Calculated properties

Compound	Symmetry	Case	Functional	Remark	Result
wet-etch reaction in which aqueous OH⁻ breaks the Si-Si bond of silicon modeled as a Si(SiH<sub>3</sub>)F<sub>2</sub>-SiH<sub>3</sub> cluster	-	associative pathway, 6 additional explicit waters, etchant concentration 1 mol/L	ωB97M-V/C-PCM//B3LYP-D4	this method missed its lab check; the vibrations don't confirm a saddle	G(TS2) − G(separated reactants) for the Si–Si bond-breaking step at 25 °C -15.3 kJ mol⁻¹
AlH(CH<sub>3</sub>) adsorbed on the mixed aluminum/iridium-terminated (110) face of IrAl already covered with 7.8 chlorine atoms per square nanometer	-	slab area 1.02 × 10⁻¹⁴ cm² per cell	rev-vdW-DF2	this method missed its lab check on clean surfaces; the layer rearranges into a higher form than its reference, and a lower one may exist	E<sub>f</sub> relative to Al(s) and CH<sub>4</sub>(g) -1.55 eV
Si<sub>0.5</sub>Ge<sub>0.5</sub>(100)(2×1) with two Cl per dimer (one on each atom)	-	etch step (*Ge)(*Si)GeCl2 + HCl(g) → (*Ge)GeCl3 + *SiH (HCl breaking the Ge-Si back bond; once the site has reacted with 1 Cl2), at the Ge initially bonded to Cl at 2.18 and 2.27 Å, Si at 2.44 Å and Ge at 2.52 Å, breaking its 2.44 Å bond, 1.22 nm² cell	r²SCAN+rVV10	includes the strain of a crowded layer; one random arrangement of the alloy	shift in the out-of-plane dipole per cell relative to the pre-step surface (positive toward vacuum, after reaction and loss of any volatile product) -0.02 e Å
the aqueous conversion of [Zr(C5H7O2)2(H2O)4]²⁺ (square antiprismatic, singlet, ligand bound by 4 carbonyl O) to [Zr(C5H7O2)2(H2O)3]²⁺ (capped trigonal prismatic, singlet, ligand bound by 4 carbonyl O)	-	balanced by liquid water; ligand, in any protonation state: acetylacetonate	LC-ωPBE-D3(BJ)/SMD//B3LYP-D4 with no outer waters	not checked against measurements	standard-state Gibbs free energy change (25 °C) 6.7 kJ mol⁻¹
tetragonal strontium titanium trioxide	-	point defect Cr<sub>Ti</sub>, charge -1, spin 3/2, about C1 symmetry, nucleus: Ti with 6 O at 1.91 to 2.02 Å, 3.88 Å from the atom with the most spin, mean of 3 alike	HSE	some of the distortion may be the host's own; its structure isn't quite that of the measured centre	site spin magnetisation (Voronoi-cell integration) 0.009 electrons; spin-up minus spin-down p occupation in the atom's PAW sphere -0.001 electrons; atomic d spin population ρ<sub>d</sub> (PAW sphere) 0.009 electrons
extra Ag atom in amorphous sp²-bonded BN	-	charge q = +1, average of all cells	r²SCAN	the glass is a bond-switching model	Bader charge on the silver (Ag) atom before migration 0.58 e; M<sub>tot</sub> at the migration IS 0.0 μB; minimum Ag–neighbour separation at the beginning of the migration path 2.18 angstrom; E<sub>strain</sub>(IS) of the amorphous host, migration -1.88 eV
clean InP(110) surface after uptake of 8.2 O atoms/nm²	-	periodic surface cell, 1.47 nm² in area	r²SCAN+rVV10	a rebuilt layer, which a real surface needn't reach	mean Bader charge (added O bonded to 1 In and 1 P, with at least one of those over 0.6 Å above it) -1.52 e; mean O-P bond length (added O bonded to 1 In and 1 P, with at least one of those over 0.6 Å above it) 1.528 Å; mean O-In bond length (added O bonded to 1 In and 1 P, with at least one of those over 0.6 Å above it) 2.226 Å
GaN:As (wurtzite, 4.17% of anion sites substituted)	-	Ga<sub>48</sub>N<sub>46</sub>As<sub>2</sub> supercell, zero stress, monodomain	GGA-PBEsol	the same calculation in r2SCAN+rVV10 missed its lab check	piezo coefficient d33 2.8 pm/V; piezo coefficient d31 -1.4 pm/V; piezo coefficient d15 -3.0 pm/V; effective thin-film piezoelectric constant d33,f, clamped in plane, along c 2.10 pm/V
Ru(0001)-(2×2) with 0.25 ML of O in hcp sites	-	surface Ru atom (bonded to H and 9 Ru, and to Si of the adsorbate; 1.2 Å below the adsorbate-free surface's top heavy atom) beside intact adsorbed SiH2(NMe2)2, coverage 0.99 × 10¹⁴ cm⁻²	RPBE ΔSCF on r²SCAN+rVV10 geometries	its lab check passed, but had no case like this; at best metastable, as a reacted form is lower; a bond of the surface opens	Ru 3d5/2 core-level binding energy (CLBE, Fermi-level reference, aligned to one measured peak) 279.88 eV; Ru 3d5/2 binding energy shift relative to the substrate peak -0.12 eV
otherwise H-covered (000-1) surface of 4H-SiC	-	reaction B(CH3)3(g) → B(CH3)2* + CH3* (dissociative adsorption) at two neighbouring top atoms (bare C and bare C), slab model with a 0.98 nm² lateral cell	r²SCAN+rVV10	-	interatomic distance of the newly created B-C bond in the reaction product 1.58 angstrom; interatomic distance of the newly created C-C bond in the reaction product 1.54 angstrom
the reaction Al(CH3)2Cl2* → Al(CH3)Cl2* + CH3* on Al-terminated Ni2Al3(10-11)	-	-	RPBE//rev-vdW-DF2	this method puts whole depositions too far uphill	reaction energy for separately adsorbed reactants and products -0.71 eV
Mg in fcc Rh (at the Σ7 (321)[-111] STGB)	-	boundary loaded with 1.23 solute atoms per nm²	r²SCAN	this method missed its lab check	minimum segregation energy over all sites, relative to the most stable bulk Rh site (negative if bound) -0.18 eV
HF attack on an AlF<sub>2</sub>(H<sub>2</sub>O)-NHAl(OH)<sub>2</sub>(H<sub>2</sub>O) cluster representing AlN with Al–N bond rupture in aqueous medium	-	3 extra explicit H2O, [etchant] = 1 M, incoming ligand coordinates to the metal first	B3LYP-D4/C-PCM	this method missed its lab check; the metal has fewer neighbors than in many solids, so may react far more easily than its film; the metal may hold too few waters; ωB97M-V's barriers on metals are below measured ones; forms with a further bridge, which can be much lower, were left out	ΔG at 25 °C from the lower to the upper of the two points defining the ωB97M-V barrier 36.6 kJ mol⁻¹
clean Ta(110)	-	surface Ta atom (bonded to 10 Ta, and to 2 C and 2 O of the adsorbate; level with the adsorbate-free surface's top heavy atom) beside the adsorbed product of the step Ru(dmbd)(CO)3 → Ru(dmbd)(CO)2* + CO* (dmbd = 2,3-dimethylbutadiene), coverage 0.81 × 10¹⁴ cm⁻²	r²SCAN ΔSCF on r²SCAN+rVV10 geometries	its lab check passed, but had no case like this; the product may have lower forms	Ta 4f7/2 CLS in the initial-state approximation, relative to the substrate peak 0.87 eV; final-state component of the Ta 4f7/2 CLS (referenced to the substrate line) 0.03 eV
beta-Si3N4	P63/m	Cd on Si's site, charge -1, spin 1/2, about Cs symmetry, nucleus: Si with 4 N at 1.72 to 1.73 Å, 1.73 Å from the atom with the most spin, the lower in isotropic coupling's size of 2 such	DD-PBE0 on HSE06 geometries	-	site spin magnetisation (Voronoi-cell integration) 0.008 electrons
non-crystalline In–Ga–Zn oxide with [In]:[Ga]:[Zn] = 4:1:1	-	Zn atom (bonded to 5 O at 1.91 to 2.37 Å), melt-quench model no. 5, without defects	r²SCAN	such values missed their lab check; a learned potential made the glass	nuclear quadrupole coupling constant C_Q of ⁶⁷Zn -21.8 MHz; electric field gradient asymmetry parameter 0.51
β-gallium sesquioxide	-	Si<sub>Ga</sub>–Ca<sub>Ga</sub> center, charge 0, on the Ga site with 6 O at 1.94 to 2.07 Å and the Ga site with 4 O at 1.84 to 1.87 Å, atom: Ca with 6 O at 2.20 to 2.30 Å, part of the defect	r²SCAN ΔSCF	such values missed their lab check, which had only other elements	Ca 2p binding energy minus that of calcium substituting for gallium in charge state -1 0.57 eV; initial-state component of the Ca 2p XPS chemical shift, referenced to calcium substituting for gallium in the -1 charge state 0.55 eV; final-state contribution to the Ca 2p core-level shift relative to Ca on the Ga site in charge state -1 0.02 eV
amorphous In-Zn oxide (In:Zn = 1:3)	-	O atom (bonded to 3 In and 1 Zn; 3.50 Å from the defect) at an O vacancy holding one H (charge -1; as H on metal; the missing O was bonded to 3 In and 1 Zn; nearest metals In at 1.6 Å, In at 2.0 Å, Zn at 2.3 Å, In at 2.7 Å and In at 3.6 Å)	HSE06 on r²SCAN geometries	such values missed their lab check; a learned potential made the glass; it may ionize in a larger cell; metals trap two of the electrons, and in HSE06 such forms are almost never as stable as charge +1	¹⁷O quadrupole coupling C_Q (eQV_zz/h) -2.06 MHz
an extra Ir atom in amorphous MgAl2O4	-	charge 0, mean over cells	r²SCAN	not checked against measurements; a learned potential made the glass; a lower path may be missing	E<sub>m</sub> for migration 10 Å away from the lowest-energy site 2.55 eV
interstitial H near the interface of Si3N4 on GaN(1-100)	-	3.4 Å into the amorphous Si3N4 from interface 2, bonded to 1 N at charge +1, bonded to 1 Si at charge -1, Fermi level at the VBM of GaN, against H2 molecules	r²SCAN	one site in one model; not converged with the cell's size; not checked against measurements	defect formation energy in charge state +1 -2.65 eV
GaN with dual cation substitution by Mg (16.7%) and Ge (16.7%) in the layered-hexagonal (h-BN-type) phase, layers held planar	-	0 GPa, Ga<sub>32</sub>Mg<sub>8</sub>Ge<sub>8</sub>N<sub>48</sub> quasirandom supercell, single configuration	r²SCAN+rVV10	the same calculation in HSE06 missed its lab check	calculated electronic band gap (counting any defect levels) 1.43 eV
cadmium(II) telluride	-	point defect Ge<sub>Te</sub>	r²SCAN+rVV10 with HSE06 band edges	a further charge may be stable	most positive stable charge 2 e; lower limit of the stable charge states -2 e
GaP (F-43m) at a substitutional C doping level of 3.9×10²⁰ cm⁻³ (P-site dopant fraction x = 1.56%)	-	periodic charge-neutral doping, pristine r2SCAN lattice constants, SOC not included	LAK on r²SCAN geometries	not checked against measurements	energy of the VBM above the Fermi level for the undoped host at the same hole concentration, assuming rigid bands 0.132 eV; density of states at the Fermi energy for a rigid-band model of the pristine host with equal hole density 4.5e+21 per eV per cm³
the transition state of the gas-phase abstraction Ta(CH3)3Cl2 + CF3 → Ta(CH2)(CH3)2Cl2 + CHF3	-	doublet path	ωB97X-D3(BJ)	-	imaginary frequency magnitude 1739 1/cm; Hirshfeld fragment charge (first reactant) 0.02 e; spin density summed over the first reactant's atoms 0.48